Calculated properties

FeNaF₄ (space group #43) was studied in DFT (r2SCAN), where its density equals 3.47 g/cm³, its energy above competing phases equals 33 meV/atom and its cohesive energy equals 4.28 eV/atom. Measurements on FeNaF4 (NaNbO2F2 type, P21/c) find a density of 3.28 g/cm³ (single crystal, measured density).

BeCoB (space group #63) was studied in DFT (r2SCAN), where its density equals 5.65 g/cm³ and its states at Fermi level equals 0.26 per eV per atom.

Within DFT (r2SCAN), ordered Li₄Sn₀.₅Si₀.₅ (space group #12) is found to have a density of 2.01 g/cm³, an energy above competing phases of 26 meV/atom, a cohesive energy of 2.35 eV/atom and a states at Fermi level of 0.18 per eV per atom.

Within DFT (r2SCAN), BiSr₂I (space group #166) is found to have a density of 5.13 g/cm³.

ZnOsZrLu (space group #129) was studied in DFT (r2SCAN), where its density equals 11.57 g/cm³, its energy above competing phases equals 70 meV/atom, its cohesive energy equals 5.33 eV/atom and its states at Fermi level equals 0.59 per eV per atom.

cubic perovskite FeSrO₃ (space group #221) was studied in DFT (r2SCAN), where its density equals 5.66 g/cm³, its energy above competing phases equals -18 meV/atom, its cohesive energy equals 5.28 eV/atom and its states at Fermi level equals 0.17 per eV per atom. Experiment gives it a density of 5.488 g/cm³ (perovskite, from unit-cell volume).

RaSr2TeO6 (space group I-4) was studied in DFT (r2SCAN), where its density equals 6.60 g/cm³ and its cohesive energy equals 4.93 eV/atom.

GaNiGe (space group #216) was studied in DFT (r2SCAN), where its density equals 7.51 g/cm³, its energy above competing phases equals 30 meV/atom, its cohesive energy equals 4.06 eV/atom and its states at Fermi level equals 0.33 per eV per atom.

ScVNi2Sn2 (space group P-4m2) was studied in DFT (r2SCAN), where its density equals 7.13 g/cm³ and its cohesive energy equals 4.54 eV/atom.

Within DFT (r2SCAN), Os₂ScPa (space group #225) is found to have a density of 14.56 g/cm³, a cohesive energy of 7.03 eV/atom and a states at Fermi level of 0.77 per eV per atom.

Within DFT (r2SCAN), Ni₅O₈ (space group #12) is found to have a density of 5.77 g/cm³ and a cohesive energy of 4.56 eV/atom.

HfTeO₅ (space group #2) was studied in r2SCAN+D3, where its density equals 7.71 g/cm³ and its energy above competing phases equals 15 meV/atom.